DFT results

crystal	symmetry	system	method	softest optical mode frequency at q = 0 (negative if unstable) [cm-1]
trigonal Ga2AlBAs4	P3m1, #156	-4.5% [1-100] uniaxial strain	GGA-PBEsol	46.58